Within r2SCAN shifted to the HSE06 gap, YBiTeO6 (No. 163) is found to have a direct absorption edge (α = 1 μm⁻¹) of 3.63 eV, a calculated E_onset − Eg of 0.17 eV, a direct absorption edge (α = 10 μm⁻¹) of 4.15 eV, an α at 589 nm (direct transitions only) of 0.00 per μm and an ideal solar conversion efficiency of a 0.5 micron thick PV cell without phonon-assisted absorption of 0.9 %.
SrCaCr(PO4)2 (No. 2) was studied in r2SCAN+U shifted to the HSE06 gap, where its direct absorption edge (α = 1 μm⁻¹) equals 4.97 eV, its calculated E_onset − Eg equals 0.03 eV, its direct absorption edge (α = 10 μm⁻¹) equals 5.86 eV, its α at 589 nm (direct transitions only) equals 0.00 per μm and its ideal solar conversion efficiency of a 0.5 micron thick PV cell without phonon-assisted absorption equals 0.0 %.
Within r2SCAN shifted to the HSE06 gap, Cs2Th(PO4)2 (No. 141) is found to have a direct absorption edge (α = 1 μm⁻¹) of 6.68 eV, a calculated E_onset − Eg of 1.20 eV, a direct absorption edge (α = 10 μm⁻¹) of 6.85 eV, an α at 589 nm (direct transitions only) of 0.00 per μm and an ideal solar conversion efficiency of a 0.5 micron thick PV cell without phonon-assisted absorption of 0.0 %.
Within r2SCAN+U shifted to the HSE06 gap, PbNiCr2O8 (No. 164) is found to have a direct absorption edge (α = 1 μm⁻¹) of 3.67 eV, a calculated E_onset − Eg of 0.13 eV, a direct absorption edge (α = 10 μm⁻¹) of 3.84 eV, an α at 589 nm (direct transitions only) of 0.00 per μm and an ideal solar conversion efficiency of a 0.5 micron thick PV cell without phonon-assisted absorption of 0.6 %.
Within r2SCAN shifted to the HSE06 gap, Li4BeO3 (No. 9) is found to have a direct absorption edge (α = 1 μm⁻¹) of 6.44 eV, a calculated E_onset − Eg of 0.10 eV, a direct absorption edge (α = 10 μm⁻¹) of 7.14 eV, an α at 589 nm (direct transitions only) of 0.00 per μm and an ideal solar conversion efficiency of a 0.5 micron thick PV cell without phonon-assisted absorption of 0.0 %.
Within r2SCAN shifted to the HSE06 gap, BaDy2PdO5 (No. 127) (remark: 4f levels left out) is found to have a direct absorption edge (α = 1 μm⁻¹) of 4.09 eV, a calculated E_onset − Eg of 0.20 eV, a direct absorption edge (α = 10 μm⁻¹) of 4.35 eV, an α at 589 nm (direct transitions only) of 0.00 per μm and an ideal solar conversion efficiency of a 0.5 micron thick PV cell without phonon-assisted absorption of 0.0 %.
Pb3Si2B6O16 (No. 2) was studied in r2SCAN shifted to the HSE06 gap+SOC, where its direct absorption edge (α = 1 μm⁻¹) equals 4.80 eV, its calculated E_onset − Eg equals 0.02 eV, its direct absorption edge (α = 10 μm⁻¹) equals 5.22 eV, its α at 589 nm (direct transitions only) equals 0.00 per μm and its ideal solar conversion efficiency of a 0.5 micron thick PV cell without phonon-assisted absorption equals 0.0 %.
C10H9NO2Se (No. 2) was studied in r2SCAN+rVV10 shifted to the HSE06 gap, where its direct absorption edge (α = 1 μm⁻¹) equals 3.38 eV, its calculated E_onset − Eg equals 0.10 eV, its direct absorption edge (α = 10 μm⁻¹) equals 3.65 eV, its α at 589 nm (direct transitions only) equals 0.00 per μm and its ideal solar conversion efficiency of a 0.5 micron thick PV cell without phonon-assisted absorption equals 1.8 %.
Within r2SCAN shifted to the HSE06 gap, Li3Zr4F19 (No. 2) is found to have a direct absorption edge (α = 1 μm⁻¹) of 8.47 eV, a calculated E_onset − Eg of 0.36 eV, a direct absorption edge (α = 10 μm⁻¹) of 8.92 eV, an α at 589 nm (direct transitions only) of 0.00 per μm and an ideal solar conversion efficiency of a 0.5 micron thick PV cell without phonon-assisted absorption of 0.0 %.
NdTaO4 (No. 14) was studied in r2SCAN shifted to the HSE06 gap (remark: 4f levels left out), where its direct absorption edge (α = 1 μm⁻¹) equals 5.35 eV, its calculated E_onset − Eg equals 0.14 eV, its direct absorption edge (α = 10 μm⁻¹) equals 5.62 eV, its α at 589 nm (direct transitions only) equals 0.00 per μm and its ideal solar conversion efficiency of a 0.5 micron thick PV cell without phonon-assisted absorption equals 0.0 %.
Within r2SCAN+rVV10 shifted to the HSE06 gap, C7H7ClCoN2O4 (No. 15) is found to have a direct absorption edge (α = 1 μm⁻¹) of 4.54 eV, a calculated E_onset − Eg of 0.13 eV, a direct absorption edge (α = 10 μm⁻¹) of 6.59 eV, an α at 589 nm (direct transitions only) of 0.00 per μm and an ideal solar conversion efficiency of a 0.5 micron thick PV cell without phonon-assisted absorption of 0.0 %.
Tl3Co2F7 (No. 5) was studied in r2SCAN+U+rVV10 shifted to the HSE06 gap, where its direct absorption edge (α = 1 μm⁻¹) equals 4.58 eV, its calculated E_onset − Eg equals 0.28 eV, its direct absorption edge (α = 10 μm⁻¹) equals 5.04 eV, its α at 589 nm (direct transitions only) equals 0.00 per μm and its ideal solar conversion efficiency of a 0.5 micron thick PV cell without phonon-assisted absorption equals 0.0 %.
C34H22F4 (No. 2) was studied in r2SCAN+rVV10 shifted to the HSE06 gap, where its direct absorption edge (α = 1 μm⁻¹) equals 2.86 eV, its calculated E_onset − Eg equals 0.12 eV, its direct absorption edge (α = 10 μm⁻¹) equals 2.92 eV, its α at 589 nm (direct transitions only) equals 0.00 per μm and its ideal solar conversion efficiency of a 0.5 micron thick PV cell without phonon-assisted absorption equals 6.0 %.
C12H12CdN12 (No. 2) was studied in r2SCAN+rVV10 shifted to the HSE06 gap, where its direct absorption edge (α = 1 μm⁻¹) equals 5.78 eV, its calculated E_onset − Eg equals 0.07 eV, its direct absorption edge (α = 10 μm⁻¹) equals 6.46 eV, its α at 589 nm (direct transitions only) equals 0.00 per μm and its ideal solar conversion efficiency of a 0.5 micron thick PV cell without phonon-assisted absorption equals 0.0 %.
Within r2SCAN+U shifted to the HSE06 gap, CuMg30TiO32 (No. 123) is found to have a direct absorption edge (α = 1 μm⁻¹) of 4.28 eV, a calculated E_onset − Eg of 1.02 eV, a direct absorption edge (α = 10 μm⁻¹) of 4.33 eV, an α at 589 nm (direct transitions only) of 0.00 per μm and an ideal solar conversion efficiency of a 0.5 micron thick PV cell without phonon-assisted absorption of 0.2 %.
MgAl6O10 (No. 8) was studied in r2SCAN shifted to the HSE06 gap, where its direct absorption edge (α = 1 μm⁻¹) equals 6.40 eV, its calculated E_onset − Eg equals 1.60 eV, its direct absorption edge (α = 10 μm⁻¹) equals 8.06 eV, its α at 589 nm (direct transitions only) equals 0.00 per μm and its ideal solar conversion efficiency of a 0.5 micron thick PV cell without phonon-assisted absorption equals 0.0 %.